Computed values

DFT (r2SCAN) gives Na₃LuCl₆ in R3̄, no. 148 (remark: doubtful: it includes the strain energy of another functional's geometry) an E_f of -2.3 eV/atom.
r2SCAN+D3(BJ) predicts that a 2D slab of NbSe₂IBr in P1̄, no. 2 (1-layer) has an E_f of -0.8 eV/atom.
PET-MAD-S 1.6 (machine-learned potential) predicts that ScIrGa in Pnma has an E_f of -0.9 eV/atom.
DFT (r2SCAN) gives CaPd₄In₂ in P4₂/mnm, no. 136 an E_f of -0.6 eV/atom.
rev-vdW-DF2 gives SrPdZnSn₂ in P4/nmm, no. 129 (remark: doubtful: it includes the strain energy of another functional's geometry) an E_f of -0.6 eV/atom.
MACE-MPA-0 (machine-learned potential) gives Zr₃Pt₂NiGe₃ in Imm2, no. 44 an E_f of -0.9 eV/atom.
vdW-DF-C09 gives a sheet of ScGeSe3 in Cmc21 (1 layer) an E_f of -0.9 eV/atom.
DFT (LDA) gives Bi5SbS3Te6 in Cm an E_f of -0.2 eV/atom.
rev-vdW-DF2 gives Pd4Au4Ag in I4/mmm (remark: doubtful: it includes the strain energy of another functional's geometry) an E_f of -0.1 eV/atom.
SevenNet-0 (machine-learned potential) gives La₂CoPtGe₄ in Amm2, no. 38 an E_f of -0.8 eV/atom.
DFT (LDA) predicts that CsK₃Hf₄Te₈ in R3m, no. 160 (remark: doubtful: it includes the strain energy of another functional's geometry) has an E_f of -0.9 eV/atom.
DFT (PBEsol) predicts that ordered Hf₀.₅Zr₀.₅Ga in I4₁md, no. 109 has an E_f of -0.6 eV/atom.
SevenNet-l3i5 (machine-learned potential) gives BaNi₃ in R3̄m, no. 166 an E_f of -0.1 eV/atom.
r2SCAN+D3(BJ) predicts that Zr₂TiVTe₈ in C2/m, no. 12 has an E_f of -0.8 eV/atom.
OFR2 gives Co₃Cu in P4/mmm, no. 123 (remark: doubtful: it includes the strain energy of another functional's geometry) an E_f of 0.1 eV/atom.
vdW-DF-cx gives Cr2Co3Ni3 in Fmmm (remark: doubtful: it includes the strain energy of another functional's geometry) an E_f of 0.0 eV/atom.
r2SCAN+SOC gives NbGa in I4₁/amd, no. 141 (remark: doubtful: it includes the strain energy of another functional's geometry) an E_f of -0.4 eV/atom.
hybrid DFT (HSE06) gives MgSn₂Pb₂Se₅ in Cm, no. 8 an E_f of -0.7 eV/atom.
rev-vdW-DF2 predicts that SiSSe in P21/c has an E_f of -0.6 eV/atom.
hybrid DFT (HSE06) predicts that Cr2CuC in Pmmn (remark: doubtful: it includes the strain energy of another functional's geometry) has an E_f of 0.7 eV/atom.
rSCAN predicts that MgCuAgGeO₄ in I4̄, no. 82 (remark: doubtful: it includes the strain energy of another functional's geometry) has an E_f of -1.5 eV/atom.
DFT (PBEsol) gives Pd₈Cd₃Ga in P1, no. 1 an E_f of -0.4 eV/atom.
SevenNet-l3i5 (machine-learned potential) gives CsRh₂As₂ in I4/mmm, no. 139 an E_f of -0.6 eV/atom.
hybrid DFT (HSE06) predicts that Pd4NiAl5 in P4/mmm (remark: doubtful: it includes the strain energy of another functional's geometry) has an E_f of -1.0 eV/atom.